hexagonal Sr-Cu compound SrCu in P6_3/mmc, hexagonal by r2SCAN+rVV10 => bare plasma frequency ω_pl 3.93 eV, RMS Fermi velocity 6.03 ×10⁵ m/s, product of electrical resistivity ρ and carrier mean free path λ 20.5 ×10⁻¹⁶ Ω m², plasma frequency along the direction where it is lowest 3.83 eV, max. plasma freq. 4.11 eV, product of resistivity and electron mean free path along the most favourable axis 19.5 ×10⁻¹⁶ Ω m²
HfRhIrPt in Pmmm by DFT (r2SCAN) => bare plasma frequency ω_pl 5.48 eV, RMS Fermi velocity 6.18 ×10⁵ m/s, product of electrical resistivity ρ and carrier mean free path λ 10.5 ×10⁻¹⁶ Ω m², plasma frequency along the direction where it is lowest 5.25 eV, max. plasma freq. 5.73 eV, product of resistivity and electron mean free path along the most favourable axis 9.69 ×10⁻¹⁶ Ω m²